At the PBEsol ΔSCF on HSE06 geometries level, a Hf atom (bonded to 1 H at 1.86 Å and 6 O at 2.00 to 2.52 Å; bonded to the added H; 0.9 Å into the amorphous SiO2 from the SiO2/Hf0.5Zr0.5O2 interface nearest the channel's lower face) at interstitial H (charge -1; 1.8 Å into the amorphous SiO2 from the SiO2/Hf0.5Zr0.5O2 interface nearest the channel's lower face) in a stack of Hf<sub>0.5</sub>Zr<sub>0.5</sub>O<sub>2</sub>/SiO<sub>2</sub> (IL)/Si(001) (remark: atoms' shifts narrowly missed their lab check; one small model of the interface; a final state kept from drawing electrons into an empty level; the frozen core made Hf's shifts 21% too large in test molecules; includes this model's interface dipole) shows a Hf 4f binding energy shift relative to the average inside the defect-free amorphous Hf<sub>0.5</sub>Zr<sub>0.5</sub>O<sub>2</sub> of -0.46 eV, an initial-state term of the Hf 4f XPS chemical shift, measured from the mean peak position within the amorphous Hf<sub>0.5</sub>Zr<sub>0.5</sub>O<sub>2</sub> layer of the model without the defect of -0.65 eV and a core-hole screening part of the hafnium 4f XPS peak shift from the mean position inside the defect-free amorphous Hf<sub>0.5</sub>Zr<sub>0.5</sub>O<sub>2</sub> layer of 0.19 eV.

At the PBEsol ΔSCF on HSE06+D3(BJ) geometries level, a Hf atom (bonded to 5 O at 1.95 to 2.31 Å and 1 S at 2.52 Å; 2.3 Å from the defect's centre; 2.2 Å into the amorphous HfO2 from the interface) at an O vacancy (charge 0; 1.1 Å into the amorphous HfO2 from the interface) in a stack of a-HfO<sub>2</sub>-coated MoS<sub>2</sub> monolayer (remark: atoms' shifts narrowly missed their lab check; one small model of the interface; includes a wider rearrangement of the stack; atoms move off their sites; the frozen core made Hf's shifts 21% too large in test molecules) shows a Hf 4f binding energy shift relative to the average inside the defect-free amorphous HfO<sub>2</sub> of -0.75 eV, an initial-state term of the Hf 4f XPS chemical shift, measured from the mean peak position within the amorphous HfO<sub>2</sub> layer of the model without the defect of -0.60 eV and a core-hole screening part of the hafnium 4f XPS peak shift from the mean position inside the defect-free amorphous HfO<sub>2</sub> layer of -0.15 eV.

According to r²SCAN ΔSCF on HSE06 geometries, a Hf atom (bonded to 6 O at 1.91 to 2.41 Å; 4.2 Å from the defect's centre; 4.1 Å into the amorphous HfO2 from the interface) at an O vacancy with added H (charge +3; 5.1 Å into the amorphous HfO2 from the interface) in a stack of amorphous HfO<sub>2</sub> on an amorphous InGaZn<sub>4</sub>O<sub>7</sub> substrate (remark: atoms' shifts narrowly missed their lab check; one small model of the interface; includes a wider rearrangement of the stack; atoms move off their sites; the passivant doesn't stay bonded at the defect; the defect has rebonded away from its first site; the frozen core made Hf's shifts 21% too large in test molecules) has a ΔBE (Hf 4f, same atom, with defect minus without) of 0.36 eV.

At the PBEsol ΔSCF on r²SCAN geometries level, the Hf<sub>La</sub>–Y<sub>La</sub> center in hexagonal lanthanum sesquioxide (space group P-3m1) (charge +1, on the O site with 4 La at 2.37 to 2.45 Å, atom: Hf with 6 O at 2.10 to 2.17 Å, part of the defect) (remark: such values missed their lab check, which had only other elements; the frozen core may make Hf's shifts 10 to 20% too large) shows a Hf 4f core-level shift with respect to Hf_La in the +1 charge state of -0.03 eV.